DFT results

| compound | system | theory | remark | result |
|---|---|---|---|---|
| Si(100)-(2×1), with one NH2 and one H on each dimer, and every NH2 on the same side of the row | reaction N-H* + HfCl4 → N-HfCl3* + HCl (first ligand exchange), 1.18 nm² cell | r2SCAN+rVV10 | not checked against measurements | adsorption energy before reaction (negative if bound) -1.81 eV; reaction energy (from the separated reactants to the separated products) 0.48 eV; reaction energy (from the separated reactants to the separated products, at the best site found) -0.05 eV; reaction energy (from the separated reactants to the adsorbed products, before desorption) -0.65 eV; desorption energy of the gaseous product 1.13 eV |
| α-quartz SiO$_2$(0001) with a silanol number of 9.7 OH/nm² (all geminal) | etch step (*O)SiCl3 + HF(g) → *OH + SiCl3F(g) (HF breaking the last Si-O back bond; once the site has reacted with 1 HCl), cell area 1.44 nm² | RPBE//r2SCAN+rVV10 | not checked against measurements | adsorption energy before reaction (negative if bound) -0.19 eV; reaction energy (from the separated reactants to the separated products) -1.75 eV; reaction energy (from the separated reactants to the adsorbed products, before desorption) -1.43 eV; desorption energy of the gaseous product -0.32 eV |
| (0001) surface of β-Si$_3$N$_4$ covered with 6.0 F/nm² and 6.0 NH/nm² | ligand transfer F* + Si(CH3)4 → CH3* + SiF(CH3)3, which hands CH3 to a top Si atom (originally bonded to 3 N and 1 F), 1.50 nm² supercell | RPBE//r2SCAN+rVV10 | not checked against measurements | adsorption energy before reaction (negative if bound) 0.27 eV; reaction energy (from the separated reactants to the separated products) 0.20 eV; reaction energy (from the separated reactants to the adsorbed products, before desorption) 0.44 eV; desorption energy of the gaseous product -0.25 eV |
| otherwise H-covered Si(001)-2×1 with rebonded SB steps | reaction SiH2Cl2(g) → SiH2Cl* + Cl* (dissociative adsorption; SiH2Cl goes to the Ge atom and Cl to the Si atom) at two neighbouring rebonded atoms at a step's foot (bare Si and bare Ge), 4.73 nm² cell | RPBE//r2SCAN+rVV10 | not checked against measurements | adsorption energy before reaction (negative if bound) 0.00 eV; reaction energy (from the separated reactants to the product) -1.68 eV |
| amorphous-phase Al$_2$O$_3$, θ(F) = 7.2 nm⁻² | ligand transfer F* + SiCl3(CH3) → Cl* + SiFCl2(CH3), which hands Cl to a top Al atom (originally bonded to 2 O and 2 F), 1.11 nm² supercell | RPBE//r2SCAN+rVV10 | not checked against measurements; one patch of a glass that a learned potential made; the surface is metastable, as it has a lower form | adsorption energy before reaction (negative if bound) 0.11 eV; reaction energy (from the separated reactants to the separated products) -0.16 eV; reaction energy (from the separated reactants to the adsorbed products, before desorption) 0.07 eV; desorption energy of the gaseous product -0.23 eV |
| hydroxylated monoclinic ZrO$_2$(001) surface bearing 7.5 bridging OH/nm² | etch step *Zr + *OH + HF(g) → *Zr-F + H2O(g) (HF turning OH into H2O), 1.07 nm² supercell | RPBE//r2SCAN+rVV10 | not checked against measurements | adsorption energy before reaction (negative if bound) -0.16 eV; reaction energy (from the separated reactants to the separated products) -0.47 eV; reaction energy (from the separated reactants to the adsorbed products, before desorption) -0.40 eV |
| clean anatase TiO$_2$(101) | etch step CH3F(g) → CH3 (on 1 O) + F (on 1 Ti) (CH3F breaking its C-F bond), 1.16 nm² supercell | RPBE//r2SCAN+rVV10 | not checked against measurements | adsorption energy before reaction (negative if bound) 0.00 eV; reaction energy (from the separated reactants to the product) -0.58 eV |
| Ge(100)-(2×1):OH,H with one OH and one H per dimer and the OH groups aligned along one side of the row | reaction O-H* + Hf(NEtMe)4 → O-Hf(NEtMe)3* + HNEtMe (first ligand exchange), 1.28 nm² supercell | RPBE//r2SCAN+rVV10 | not checked against measurements; crowded by its periodic images | adsorption energy before reaction (negative if bound) 0.76 eV |
| (0001) LaF$_3$ surface | ligand transfer F* + SiCl2(CH3)2 → Cl* + SiFCl(CH3)2, which hands Cl to a top La atom (originally bonded to 9 F), 1.33 nm² supercell | ωB97M-V//r2SCAN+rVV10 | not checked against measurements | adsorption energy before reaction (negative if bound) -0.71 eV |
| otherwise bare GaN(11$\bar{2}$0) | reaction H2(g) + CH3* → H* + CH4(g) (exchange with a surface group; the molecule's H atom bonds to the surface group's C atom, and the rest of the molecule stays on the surface) at a surface Ga atom, H bonded to a neighbouring N, A = 1.14 nm² per cell | ωB97M-V//r2SCAN+rVV10 | not checked against measurements; a state may be no true minimum | adsorption energy before reaction (negative if bound) -0.16 eV |
| InP(100)-(2×2), ending in P dimers with one H each | etch step *PH + HBr(g) → Br (on 2 In) + *PH-H (HBr splitting its H-Br bond), 1.39 nm² supercell | rev-vdW-DF2//r2SCAN+rVV10 | not checked against measurements | adsorption energy before reaction (negative if bound) -0.42 eV; reaction energy (from the separated reactants to the product) -1.18 eV |